First-principles data

With ωB97M-V/SMD//B3LYP-D4, we obtain for the first transition state in the aqueous cleavage of the In-As bond of In(OH)2(H2O)-AsH2 (a cluster model of InAs) by OH⁻ (1 further explicit water, etchant at 1 mol/L, hydrolysis; at this point: In-As breaks) an In(central)–As(leaving) Wiberg index of 0.18, an IAO charge on the central In atom of 1.50 e and an IAO partial charge of the leaving arsenic atom of -0.62 e.
With ωB97M-V/SMD//B3LYP-D4, we obtain for the first transition state in the aqueous cleavage of the In-As bond of In(OH)2(H2O)-AsH2 (a cluster model of InAs) by HF (6 further explicit waters, etchant at 1 mol/L, a path on which the metal first binds the new group; at this point: H transfer) an In(central)–As(leaving) Wiberg index of 0.72, an IAO charge on the central In atom of 1.40 e and an IAO partial charge of the leaving arsenic atom of 0.11 e.